First-principles data

We ran HSE06 on ordered K$_{0.5}$Rb$_{0.5}$LiCdO$_{2}$ (space group Cm) (remark: doubtful: it includes the strain energy of another functional's geometry) and found that its alloy formation enthalpy from the P3m1 parent compounds RbLiCdO$_{2}$ and KLiCdO$_{2}$ is 3.946 meV atom⁻¹.